First-principles data

We ran EAM (force field) on Au4CuTi (space group Amm2) (1/1 superlattice) and found that its G_VRH is 32.18 GPa, its Hill-averaged Young's modulus is 89.91 GPa, its max. Γ phonon freq. (computed cell) is 209.0 1/cm, its ν_VRH is 0.397, its longitudinal acoustic velocity (polycrystalline average) is 3.527 km s⁻¹ and its isotropic aggregate VS is 1.459 km s⁻¹.

When LaMn4Zr (space group F-43m) (1/1 superlattice) is calculated with PET-OMat-S (machine-learned potential), the G_VRH is 22.28 GPa, the Hill-averaged Young's modulus is 61.75 GPa, the max. Γ phonon freq. (computed cell) is 241.8 1/cm, the ν_VRH is 0.386, the longitudinal acoustic velocity (polycrystalline average) is 3.923 km s⁻¹ and the isotropic aggregate VS is 1.692 km s⁻¹.

When AsBaCoPRh (space group C222) (1/1 superlattice) is calculated with PET-OMat-S (machine-learned potential), the G_VRH is 28.80 GPa, the Hill-averaged Young's modulus is 75.48 GPa, the ν_VRH is 0.310, the longitudinal acoustic velocity (polycrystalline average) is 3.958 km s⁻¹, the isotropic aggregate VS is 2.076 km s⁻¹ and the Debye characteristic temperature from elastic data is 254.1 K.

When SrLiP (space group P-6m2) is calculated with PBEsol, the G_VRH is 31.74 GPa, the Hill-averaged Young's modulus is 77.28 GPa, the C11 is 104.5 GPa, the C12 is 27.28 GPa, the C13 is 11.65 GPa and the C33 is 101.1 GPa.

We ran PET-OMAD-S (machine-learned potential) on CdCu2GeS2Se2 (space group P-42m) (2/2 superlattice) and found that its G_VRH is 23.90 GPa, its Hill-averaged Young's modulus is 64.36 GPa, its ν_VRH is 0.346, its longitudinal acoustic velocity (polycrystalline average) is 4.377 km s⁻¹, its isotropic aggregate VS is 2.122 km s⁻¹ and its Debye characteristic temperature from elastic data is 257.8 K.

When HfSc2Tl (space group P4/mmm) is calculated with PET-OMat-S (machine-learned potential), the G_VRH is 40.01 GPa, the Hill-averaged Young's modulus is 99.78 GPa, the C11 is 124.3 GPa, the C12 is 29.05 GPa, the C13 is 47.89 GPa and the C33 is 94.04 GPa.

When AlGaLaPd (space group C2/m) (2/2 superlattice) is calculated with PET-MAD-S 1.6 (machine-learned potential), the G_VRH is 24.72 GPa, the Hill-averaged Young's modulus is 66.56 GPa, the ν_VRH is 0.347, the longitudinal acoustic velocity (polycrystalline average) is 4.001 km s⁻¹, the isotropic aggregate VS is 1.939 km s⁻¹ and the Debye characteristic temperature from elastic data is 232.9 K.

When ScNbC2 (space group P63/mmc) is calculated with PET-OMat-S (machine-learned potential), the G_VRH is 92.48 GPa, the Hill-averaged Young's modulus is 240.6 GPa, the C11 is 335.9 GPa, the C12 is 102.0 GPa, the C13 is 162.6 GPa and the C33 is 286.7 GPa.